Simulation summary

formula  space group  case  method  remark  result
Cu2Al2S3Te  C2  As incorporated on the Te sublattice (AsTe), on 1 of 4 sublattice sites  r²SCAN  -  net spin magnetisation per cell 0.938 μB; maximum local spin moment 0.167 μB
MnPSe4  C2/m  -  HSE06  doubtful: it includes the strain energy of another functional's geometry  enthalpy of formation -0.2 eV atom⁻¹